{"compound": "fragmentation Ta(NH2)(HI)I4(a) → Ta(NH2)I4(a) + HI(a) on (10-11)-oriented ε-TaN with nitrogen termination", "method": "optB88-vdW//rev-vdW-DF2", "remark": "this method puts whole depositions too far uphill", "reaction energy (each species adsorbed separately) [eV]": -3.53}
{"compound": "CH2CHCHCH2 on the (100) surface of rhodium", "method": "RPBE//rev-vdW-DF2", "remark": "the same calculation in rev-vdW-DF2 missed its lab check", "adsorption energy (negative if bound) [eV]": -1.38, "formation energy (against CH4(g) and H2(g)) [eV]": 3.68}
{"compound": "hydroxylated α-Al2O3(0001) slab bearing 15.3 bridging OH per square nanometer of surface", "system": "band of the skeletal bend at CH bonded to two C (mixed with the C-C stretch of CH bonded to two C; skeletal bend at C bonded to two C and Si; the 2nd highest in wavenumber of 4 such; one mode per cell) at the reacting site after the step O-H* + SiPh(OMe)3 → O-SiPh(OMe)2* + MeOH, 1.4 nm² cell", "method": "rev-vdW-DF2", "remark": "not checked against measurements; the product may have lower forms", "infrared intensity (per cell, field normal to the surface) [km/mol]": 1.5}
{"compound": "adsorbate-free (111) surface of CoSi2 with Si/Co/Si as its top three atomic layers", "system": "P atom (bonded to 3 Cl, and to Co of the surface) of intact adsorbed PCl3, coverage 0.91 per nm²", "method": "r2SCAN ΔSCF on r2SCAN+rVV10 geometries", "remark": "not checked against measurements; at best metastable, as a reacted form is lower", "core-level P 2p3/2 binding-energy shift (relative to P bonded to 3 Cl in gaseous PCl3, after adding the adsorbate-free surface's work function) [eV]": -2.29, "initial-state part of the P 2p3/2 shift (relative to P bonded to 3 Cl in gaseous PCl3, after adding the adsorbate-free surface's work function) [eV]": 0.97, "final-state (screening) part of the P 2p3/2 shift (relative to P bonded to 3 Cl in gaseous PCl3, after adding the adsorbate-free surface's work function) [eV]": -3.26}